First-principles data

reaction Ir(acac)3(g) + 9/2 O2(g) → Ir(s) + 15 CO(g) + 21/2 H2(g), acac: acetylacetonate
functional: optB88-vdW//rev-vdW-DF2
remark: this method missed its lab check, putting depositions too far uphill
electronic reaction energy ΔEr: 1.33 eV
reaction free energy at 200 °C with each gas at 1 bar: -15.43 eV
reaction free energy at 300 °C with each gas at 1 bar: -18.31 eV
reaction free energy at 400 °C with each gas at 1 bar: -21.20 eV